Formula, Theory, Result
film of orthorhombic Bi2MoO6(100) on cubic Ge(110), r2SCAN+rVV10, work of separation 1.04 J m⁻²; shortest nearest-neighbour distance across the interface 1.82 angstrom; potential step due to the interface dipole 0.00211 eV
"P-62m TaN(10-11) on Im-3m W(110), fit 2", r2SCAN+rVV10, work of separation 4.21 J m⁻²; shortest nearest-neighbour distance across the interface 1.96 angstrom; ΔΦ (film relative to the substrate) -0.887 eV
"P63/mmc MoS2(0001) on Fdd2 PtF4(010), fit 2", r2SCAN+rVV10 with HSE06 band edges, VBO (film relative to the substrate) 2.33 eV; CBO (film relative to the substrate) 0.471 eV
monoclinic Te2O5(100)/cubic GaAs(111)B heterojunction, r2SCAN+rVV10 with HSE06 band edges, VBO (film relative to the substrate) -2.51 eV; CBO (film relative to the substrate) -0.481 eV